Calculated properties

[r2SCAN+rVV10] (0001) LaF₃, reaction La* + CH3CN(g) → La(CH3CN)* at a top La atom (originally bonded to 9 F), 1.33 nm² cell (remark: not checked against measurements): ligand-uptake reaction energy = -0.67 eV
[rev-vdW-DF2//r2SCAN+rVV10] α-AlF₃(011̄2) at its fivefold-coordinated site, reaction Al* + en(g) → Al(en)* (en = ethylenediamine) at a top Al atom (originally bonded to 5 F), 1.92 nm² cell (remark: not checked against measurements): ligand-uptake reaction energy = -3.02 eV
[rev-vdW-DF2//r2SCAN+rVV10] surface-fluorinated α-Al₂O₃(0001), 10.2 F nm⁻², reaction Al* + F* + SiH4(g) → AlH* + SiH3F(g) at a top Al atom (originally bonded to 3 F and 3 O), in a rebuilt form of the surface, 1.37 nm² cell (remark: not checked against measurements; a state may be metastable; the starting site has a lower form; the surface has many rebuilt forms, and lower ones may exist): ligand-uptake reaction energy = 0.61 eV
[rev-vdW-DF2//r2SCAN+rVV10] (110)-oriented rutile SnO₂ with a bare surface, reaction Sn(CH3COO)3* + CH3COOH(g) → Sn(CH3COO)4* + H* (on O) at a top Sn atom (originally bonded to 5 O), 1.29 nm² cell (remark: not checked against measurements; a state may be metastable; crowded by its periodic images; sensitive to the slab's thickness): ligand-uptake reaction energy = -0.27 eV
[RPBE//r2SCAN+rVV10] (011̄2) InF₃, reaction In(C2H5)* + F* + Zn(C2H5)2(g) → In(C2H5)2* + ZnF(C2H5)(g) at a top In atom (originally bonded to 6 F), 1.17 nm² cell (remark: not checked against measurements; a state may be metastable): ligand-uptake reaction energy = 0.58 eV
[ωB97M-V//r2SCAN+rVV10] chlorinated monoclinic HfO2(-111), with 9.2 Cl per nm², reaction Hf* + Cl* + H2(g) → HfH* + HCl(g) at a top Hf atom (originally bonded to 4 O and 3 Cl), 1.31 nm² cell (remark: not checked against measurements; includes the strain of a crowded layer; may include a rearrangement of the surface): ligand-uptake reaction energy = 0.70 eV
[HSE06-D3(BJ)//r2SCAN+rVV10] (1̄11) crystal plane of beta-phase ZrF₄, as a surface, reaction ZrCl3* + F* + SiCl4(g) → ZrCl4* + SiFCl3(g) at a top Zr atom (originally bonded to 6 F), 1.80 nm² cell (remark: not checked against measurements; a state may be metastable): ligand-uptake reaction energy = 0.28 eV
[rev-vdW-DF2//r2SCAN+rVV10] HfF₄(100) with one added HfF₄ unit, reaction Hf(hfac)* + F* + Hhfac(g) → Hf(hfac)2* + HF(g) at the added Hf atom (originally bonded to 6 F), 1.52 nm² cell (remark: not checked against measurements): ligand-uptake reaction energy = -0.34 eV
[ωB97M-V//r2SCAN+rVV10] amorphous HfF4, reaction Hf* + F* + Hacac(g) → Hf(acac)* + HF(g) at a top Hf atom (originally bonded to 6 F), 1.39 nm² cell (remark: not checked against measurements; one site of one small amorphous model): ligand-uptake reaction energy = -1.00 eV
[r2SCAN+rVV10] NiCl2(10-14), reaction Ni(PF3)* + PF3(g) → Ni(PF3)2* at a top Ni atom (originally bonded to 5 Cl), 1.44 nm² cell (remark: not checked against measurements; another spin state is close in energy): ligand-uptake reaction energy = 0.29 eV
[ωB97M-V//r2SCAN+rVV10] fluorinated bixbyite In2O3(111), with 3.4 F per nm², reaction In(NH3)* + NH3(g) → In(NH3)2* at a top In atom (originally bonded to 3 O and 3 F), 1.78 nm² cell (remark: not checked against measurements; a state may be metastable): ligand-uptake reaction energy = 1.40 eV
[HSE06-D3(BJ)//r2SCAN+rVV10] fluorinated β-Ga2O3(010), with 11.6 F per nm², reaction Ga(HCOO)2* + F* + HCOOH(g) → Ga(HCOO)3* + HF(g) at a top Ga atom (originally bonded to 3 F and 2 O), 1.37 nm² cell (remark: not checked against measurements; a state may be metastable; the surface is metastable, as it has a lower form): ligand-uptake reaction energy = 0.12 eV
[rev-vdW-DF2//r2SCAN+rVV10] (101̄0) surface of fluorinated wurtzite-type ZnO, 11.9 F atoms/nm², reaction Zn* + F* + CH4(g) → Zn(CH3)* + HF(g) at a top Zn atom (originally bonded to 4 F and 1 O), 1.34 nm² cell (remark: not checked against measurements; the surface is metastable, as it has a lower form): ligand-uptake reaction energy = 1.27 eV
[ωB97M-V//r2SCAN+rVV10] ScF3(100) at its sixfold site, reaction Sc(CH3)2* + F* + CH4(g) → Sc(CH3)3* + HF(g) at a top Sc atom (originally bonded to 6 F), 1.62 nm² cell (remark: not checked against measurements): ligand-uptake reaction energy = 3.06 eV
[HSE06-D3(BJ)//r2SCAN+rVV10] GaF₃(011̄2) at its fivefold site, reaction Ga(hfac)* + F* + Hhfac(g) → Ga(hfac)2* + HF(g) at a top Ga atom (originally bonded to 5 F), 2.01 nm² cell (remark: not checked against measurements; a state may be metastable): ligand-uptake reaction energy = 0.89 eV